{"formula": "cubic boron nitride", "case": "interstitial H atom adjacent to Be replacing B (H_i–Be_B), q = -1, S = 1/2, approximately C_3v symmetry", "xc": "PBEsol on HSE06 geometries", "remark": "this charge is never the stable one", "net spin magnetization summed over all B sites [electrons]": 0.20, "net spin magnetization summed over all Be sites [electrons]": 0.01, "net spin magnetization summed over all H sites [electrons]": 0.41, "net spin magnetization summed over all N sites [electrons]": 0.38}